DFT results

* tetragonal ThPtSi in #109: r²SCAN field gradient Vzz (Th) -8.13 ×10²¹ V/m², field gradient's asymmetry (Th) 0.45, quadrupole coupling size (Th) 611 MHz, highest NQR line (Th) 177 MHz, field gradient Vzz (Si) 0.80 ×10²¹ V/m², field gradient's asymmetry (Si) 0.76
* orthorhombic La5CoBi2 in #55: r2SCAN+rVV10 field gradient Vzz (Co) 15.3 ×10²¹ V/m², field gradient's asymmetry (Co) 0.25, quadrupole coupling size (Co) 155 MHz, highest NQR line (Co) 33.1 MHz, field gradient Vzz (Bi) 9.31 ×10²¹ V/m², field gradient's asymmetry (Bi) 0.65
* orthorhombic CrFe14Ir in #65: r²SCAN field gradient Vzz (Cr) -0.71 ×10²¹ V/m², field gradient's asymmetry (Cr) 0.57, quadrupole coupling size (Cr) 2.56 MHz, highest NQR line (Cr) 1.35 MHz
* hexagonal TiPH in #187: r²SCAN field gradient Vzz (Ti) -1.18 ×10²¹ V/m², field gradient's asymmetry (Ti) 0.00, quadrupole coupling size (Ti) 7.03 MHz, highest NQR line (Ti) 1.51 MHz, field gradient Vzz (P) 0.48 ×10²¹ V/m², field gradient's asymmetry (P) 0.00
* tetragonal Pt6AuAl in #123: r²SCAN field gradient Vzz (Al) -0.56 ×10²¹ V/m², field gradient's asymmetry (Al) 0.00, quadrupole coupling size (Al) 1.99 MHz, highest NQR line (Al) 0.597 MHz
* monoclinic La4RuSeS2 in #10: r2SCAN+rVV10 field gradient Vzz (Ru) 13.4 ×10²¹ V/m², field gradient's asymmetry (Ru) 0.11, quadrupole coupling size (Ru) 149 MHz, highest NQR line (Ru) 44.5 MHz, field gradient Vzz (Se) -3.77 ×10²¹ V/m², field gradient's asymmetry (Se) 0.67
* RhIrGaAl in P4mm: r²SCAN field gradient Vzz (Al) 0.27 ×10²¹ V/m², field gradient's asymmetry (Al) 0.00, quadrupole coupling size (Al) 0.961 MHz, highest NQR line (Al) 0.288 MHz
* ilmenite cadmium titanate in #148: r²SCAN field gradient Vzz (O) 2.47 ×10²¹ V/m², field gradient's asymmetry (O) 0.89, quadrupole coupling size (O) 1.53 MHz, highest NQR line (O) 0.411 MHz
* monoclinic Y4Ni2Ga5 in #10: r²SCAN field gradient Vzz (Ni) 7.34 ×10²¹ V/m², field gradient's asymmetry (Ni) 0.27, quadrupole coupling size (Ni) 28.7 MHz, highest NQR line (Ni) 14.5 MHz
* monoclinic C12H15NO5S in #4: r2SCAN+rVV10 field gradient Vzz (N) -9.12 ×10²¹ V/m², field gradient's asymmetry (N) 0.16, quadrupole coupling size (N) 4.51 MHz, highest NQR line (N) 3.56 MHz, field gradient Vzz (S) 7.56 ×10²¹ V/m², field gradient's asymmetry (S) 0.22
* tetragonal Sc2TaAg in #123: r²SCAN field gradient Vzz (Sc) -1.08 ×10²¹ V/m², field gradient's asymmetry (Sc) 0.00, quadrupole coupling size (Sc) 5.73 MHz, highest NQR line (Sc) 1.23 MHz, field gradient Vzz (Ta) 7.90 ×10²¹ V/m², field gradient's asymmetry (Ta) 0.00
* YPdZnGe2 in I-4m2: r²SCAN field gradient Vzz (Y) 1.29 ×10²¹ V/m², field gradient's asymmetry (Y) 0.00, field gradient Vzz (Pd) -2.43 ×10²¹ V/m², field gradient's asymmetry (Pd) 0.00, quadrupole coupling size (Pd) 38.8 MHz, highest NQR line (Pd) 11.6 MHz
* orthorhombic CsAg2VSe4 in #40: r2SCAN+rVV10 field gradient Vzz (Cs) -4.23 ×10²¹ V/m², field gradient's asymmetry (Cs) 0.64, quadrupole coupling size (Cs) 0.351 MHz, highest NQR line (Cs) 0.072 MHz, field gradient Vzz (V) -1.29 ×10²¹ V/m², field gradient's asymmetry (V) 0.95
* hexagonal Zr10In3Bi3 in #189: r²SCAN field gradient Vzz (In) 10.6 ×10²¹ V/m², field gradient's asymmetry (In) 0.75, quadrupole coupling size (In) 198 MHz, highest NQR line (In) 31.5 MHz, field gradient Vzz (Bi) -23.7 ×10²¹ V/m², field gradient's asymmetry (Bi) 0.85
* trigonal Sc3Ni8Bi in #156: r²SCAN field gradient Vzz (Bi) -4.08 ×10²¹ V/m², field gradient's asymmetry (Bi) 0.00, quadrupole coupling size (Bi) 41.7 MHz, highest NQR line (Bi) 6.94 MHz
* La2Pt4AgGa3 in P-4m2: r²SCAN field gradient Vzz (La) -5.65 ×10²¹ V/m², field gradient's asymmetry (La) 0.85, quadrupole coupling size (La) 28.2 MHz, highest NQR line (La) 5.57 MHz